First-principles data

Q: What does r2SCAN give for Zr₂BP (Cmcm, no. 63)?
A: The formation energy from the elements is -1.03 eV per atom.

Q: What does r2SCAN give for the mercury manganese selenide HgMn₆Se₇ (I-4m2, no. 119)?
A: The formation energy from the elements is -0.80 eV per atom.

Q: What does r2SCAN give for Ag2Te2O7 (Imma) (+1.5% biaxial strain in the (001) plane, other dimensions held)?
A: The E(ε) − E(0) is 5.367 meV/atom and the mean in-plane normal stress in the tension-positive convention is 4.724 GPa.

Q: What does WC give for YbFCl (P4/nmm) (at 12 GPa)?
A: The median energy of optical transitions is 8.181 eV.

Q: What does r2SCAN give for the hafnium zirconium boride HfZrB (P2/m, no. 10) (+0.8% (001) biaxial strain)?
A: The theoretical band gap Eg is 0.00 eV.

Task: estimate the HISS result for the hafnium indium gallium nitride Hf₆InGaN (P3m1, no. 156).
Answer: DOS within ~0.2 eV of EF 0.618 states/eV per atom

Task: estimate the SG4 result for the zirconium niobium silicide Zr₂NbSi₂ (P4/mbm, no. 127) ([110] axis strained by -3.6%, remaining dimensions unchanged).
Answer: DOS within ~0.2 eV of EF 0.402 states/eV per atom, E(ε) − E(0) 24.90 meV/atom and uniaxial stress (tension positive) -12.94 GPa

Task: estimate the HSE06 result for the tungsten aluminum oxide WAlO₄ (Cmmm, no. 65) (+1.5% (001) biaxial strain).
Answer: DOS within ~0.2 eV of EF 0.056 states/eV per atom, E(ε) − E(0) 7.256 meV/atom and mean in-plane normal stress in the tension-positive convention 7.763 GPa

Q: What does PET-MAD-S 1.6 (machine-learned potential) give for the La-Co-Ni-Bi compound La₉Co₂NiBi₃ (P-3m1, no. 164) (-2.4% uniaxial deformation along [1-100])?
A: The average volume per atom is 30.0 A^3/atom.

Task: estimate the PET-OMat-S (machine-learned potential) result for the Co-Ga compound Co₃Ga (Cmcm, no. 63).
Answer: formation energy from the elements -0.09 eV per atom

Task: estimate the r2SCAN result for the Sc-Co-Cu compound Sc₄CoCu₃ (P4/mmm, no. 123) (remark: doubtful).
Answer: largest on-site spin moment 1.321 μ_B

Task: estimate the HISS result for the Fe-Hg compound Fe₅Hg (Cmmm, no. 65).
Answer: DOS within ~0.2 eV of EF 0.358 states/eV per atom, spin polarization near the Fermi level -37.74 % and largest on-site spin moment 3.405 μ_B

Q: What does r2SCAN give for Ge5TeSe4 (C2/m) (at 3 GPa) (remark: doubtful: the gap is so narrow that the bands may be crossed or inverted)?
A: The theoretical band gap Eg is 0.03 eV.

Task: estimate the GW (G0W0@r2SCAN) result for In₂AlP₂As (Cm, no. 8).
Answer: theoretical band gap Eg 1.78 eV

Q: What does PBEsol give for the rubidium silver chromium iodide Rb₂AgCrI₆ (P-3m1, no. 164) (collinear AFM, moments changing sign from one (10-11) plane to the next)?
A: The largest on-site spin moment is 2.998 μ_B and the ΔE vs. ferromagnetic start is -6.85 meV per Cr atom.

Q: What does PET-OMat-S (machine-learned potential) give for the Ca-Hf-Pt compound CaHf₂Pt₃ (P4/mmm, no. 123)?
A: The lowest optical phonon frequency at Γ (imaginary shown as negative) is 39.20 cm⁻¹.